First-principles data

r2SCAN run on trigonal As6Ga5In in P3m1 finished: directionally averaged hole effective mass (harmonic mean) = 0.127 m₀
revTPSS run on orthorhombic Ba3O9SnTi2 in Pmm2, uniaxial strain ε = +4.5% along [010] (remark: doubtful) finished: directionally averaged hole effective mass (harmonic mean) = 1.157 m₀
MS2 run on MoSe2, two-dimensional (2D) nanosheet, both in-plane lattice constants changed by +1.5% finished: directionally averaged hole effective mass (harmonic mean) = 0.576 m₀, total energy per atom referenced to zero strain = 5.656 meV/atom, average in-plane stress (tensile positive) = 2.029 N/m
PBE run on orthorhombic Hf2LaNaS6 in Amm2 finished: directionally averaged hole effective mass (harmonic mean) = 0.742 m₀
GLLB-SC run on rhombohedral LiNaNb2O6 in R3, (0001) in-plane biaxial strain of -2.4% finished: directionally averaged hole effective mass (harmonic mean) = 3.037 m₀
LDA run on MoS2, two-dimensional (2D) nanosheet, both in-plane lattice constants changed by +2.4% finished: directionally averaged hole effective mass (harmonic mean) = 1.805 m₀, total energy per atom referenced to zero strain = 17.97 meV/atom, average in-plane stress (tensile positive) = 4.045 N/m
PBE run on monoclinic GeO4Si in P21 (remark: doubtful) finished: directionally averaged hole effective mass (harmonic mean) = 2.883 m₀
PBEsol run on rhombohedral Al2GaIn4P7 in R3m, under 2 GPa pressure finished: directionally averaged hole effective mass (harmonic mean) = 0.240 m₀
LDA run on SnGe3SeTe3 in Cm, +1% biaxial strain in the (001) plane finished: directionally averaged hole effective mass (harmonic mean) = 0.278 m₀
r2SCAN run on monoclinic GeHfN4Sn2 in Cm finished: directionally averaged hole effective mass (harmonic mean) = 0.528 m₀
AM05 run on orthorhombic Ag2BaTe4Zr in Cmm2 finished: directionally averaged hole effective mass (harmonic mean) = 0.568 m₀
PBE+D3(BJ) run on Ga5PAs4 in R3m, +1.5% biaxial strain in the (0001) plane, other dimensions held finished: directionally averaged hole effective mass (harmonic mean) = 0.085 m₀
PBEsol run on rhombohedral AgLiO6Ta2 in R3 (remark: doubtful) finished: directionally averaged hole effective mass (harmonic mean) = 1.837 m₀
PBEsol run on tetragonal Cd5SeTe4 in I-4, uniaxial strain ε = +4.5% along [110] finished: directionally averaged hole effective mass (harmonic mean) = 0.129 m₀, total energy per atom referenced to zero strain = 6.807 meV/atom, σ (uniaxial, tension positive) = 1.566 GPa
r2SCAN run on tetragonal BaO6SrTi2 in I4mm, (001) plane strained biaxially by +2.4%, remaining dimensions unchanged (remark: doubtful) finished: directionally averaged hole effective mass (harmonic mean) = 1.229 m₀, total energy per atom referenced to zero strain = 16.91 meV/atom
PBE run on defect chalcopyrite CdGa2Se4 in I-4, (001) in-plane biaxial strain of -1.5% finished: directionally averaged hole effective mass (harmonic mean) = 0.299 m₀, total energy per atom referenced to zero strain = 1.762 meV/atom, half-trace of the in-plane stress tensor (compression negative) = -0.631 GPa